First-principles data

1. NbWMo (Fmm2), (010) surface, 11.3 Å film: DFT-PBE density of states within about 0.2 eV of the Fermi level 0.703 states/eV per atom
2. Zn₂Al₅ (C2/m, #12): DFT-PBEsol density of states within about 0.2 eV of the Fermi level 0.379 states/eV per atom
3. MnFeNi₂ (I4̄m2, #119), (100)-oriented surface, 3.5 Å thick layer: DFT-PBE (remark: not the ground state) density of states within about 0.2 eV of the Fermi level 1.152 states/eV per atom, spin polarisation near the Fermi level -69.33 %, largest spin moment on one atom 4.075 μB
4. W2Mo, (001) film, about 14 Å thick, with Nb for the outermost W: DFT (r2SCAN) density of states within about 0.2 eV of the Fermi level 0.870 states/eV per atom